Calculations on heavily Be-doped Si$_3$Ge (P-4m2) with 6.25% substitution on the Ge sublattice (7.5×10²⁰ cm⁻³) (ordered alloy, neutral dopants in a periodic supercell, undoped r2SCAN lattice parameters, -42m site symmetry) with r²SCAN (remark: not checked against measurements) yield a mean nearest-neighbor distance of Be of 2.233 Å, a displacement of Be from the lattice site of 0.00 Å and a mean nearest-neighbor distance of the replaced atom in the undoped host of 2.396 Å.